compound	symmetry	method	average Lu-site bond length (3 nearest neighbors) [Å]
Lu4S2TeSeH4	C2/m	r2SCAN meta-GGA	2.156